Calculated properties

Q: What does SevenNet-l3i5 (machine-learned potential) give for Ca2Ag3Sn [No. 166]?
A: The lowest zone-centre optic mode frequency (negative when imaginary) is 33.62 cm^-1.

Task: estimate the GGA-PBEsol result for MgTiCu4 [No. 65] (lattice fixed to that of MgTiAu4).
Answer: lowest zone-centre optic mode frequency (negative when imaginary) 21.93 cm^-1